When sodium-doped ZrO2 in the polar Pca2_1 phase, Na on 6.25% of cation sites with compensating V_O on 4.69% of O sites (zero pressure, one Zr30Na2O61 SQS) is calculated with r2SCAN+rVV10, the Bader charge of Na (average) is 0.88 e, the Bader charge of Zr (average) is 2.68 e and the Bader charge of O (average) is -1.35 e.